W(110)-(2×1)-O (0.5 ML, threefold hollow sites), reaction aniline → C6H6N* + H* (by C-H scission, with the H going to the surface's O), supercell area of 1.13 nm² by r2SCAN+rVV10 (remark: this method missed its lab check on barriers) → activation barrier (from the adsorbed state) 1.22 eV, transition-state energy (relative to the separated reactants) -0.14 eV
amorphous Si3N4 surface with 4.3 NH2 nm⁻² and 4.3 NH nm⁻², reaction [C11H19O2]* + MoCl5 → Cl* + [C11H19O2]MoCl4 at a full inhibitor layer of 2,2,6,6-tetramethyl-3,5-heptanedione (enol) (bound by Hthd + NH2* → C11H19O2* + NH3; 1.7 per nm²), less one molecule per cell,, supercell area of 1.16 nm² by rev-vdW-DF2//r2SCAN+rVV10 (remark: not checked against measurements; a higher saddle may lie on the way; from a constrained structure, not a true saddle; its edge-sharing tetrahedra may be unusually reactive; one patch of a glass that a learned potential made; the adsorbed precursor is ionized, so this holds only at about one per cell; the reference layer relaxed to a lower form; the slab has a lower form) → activation barrier (from the adsorbed state) 3.41 eV
H-terminated Si(001)-(2×1) stepped surface whose SB step edges are not rebonded, reaction SiHCl(g) + H* → SiH2Cl* (insertion in a surface bond) at a surface Si atom at a step's edge, surface supercell of 4.73 nm² by rev-vdW-DF2//r2SCAN+rVV10 (remark: not checked against measurements) → activation barrier (from the adsorbed state) 0.24 eV, transition-state energy (relative to the separated reactants) -0.50 eV, reverse barrier 1.62 eV
clean silicon (001) surface with a 2×1 reconstruction, reaction PH3(g) → PH2* + H* (dissociative adsorption; PH2 goes to the Si atom and H to the Ge atom) at neighbouring atoms of two dimers in one row (bare Si and bare Ge), surface supercell of 2.36 nm² by r2SCAN+rVV10 (remark: this method missed its lab check on barriers; a state with two lone dangling bonds may have a lower, spin-polarized form) → activation barrier (from the adsorbed state) 0.58 eV, transition-state energy (relative to the separated reactants) -0.69 eV, reverse barrier 1.12 eV
NH2-functionalized α-cristobalite SiO2(101) (4.9 groups nm⁻²), reaction N-H* + HfCl4 → N-HfCl3* + HCl, supercell area of 1.63 nm² by optB88-vdW//r2SCAN+rVV10 (remark: r2SCAN+rVV10 missed its lab check on barriers; the slab has a lower form; the surface is metastable, as it has a lower form) → activation barrier (from the adsorbed state) 1.21 eV, transition-state energy (relative to the separated reactants) -0.47 eV
bare TiN(100) slab, reaction [CH3O]* + Ru(dmbd)(CO)3 → [CH3O]Ru(dmbd)(CO)2* + CO (Ru(dmbd)(CO)3 = tricarbonyl(2,3-dimethylbutadiene)ruthenium) at a full inhibitor layer of trimethoxy(propyl)silane (bound by Si(nPr)(OMe)3 → SiC5H13O2* + CH3O*; 1.7 per nm²), supercell area of 1.78 nm² by rev-vdW-DF2//r2SCAN+rVV10 (remark: not checked against measurements; its electronic state is in doubt) → activation barrier (from the adsorbed state) 2.62 eV